BAs in P-6m2 by LDA => lowest q = 0 optical phonon frequency ν_opt (minus sign if imaginary) 27.98 cm-1
Na2Mn2AsBi in P4mm, no. 99 by MACE-MPA-0 (machine-learned potential) => lowest q = 0 optical phonon frequency ν_opt (minus sign if imaginary) 68.89 cm-1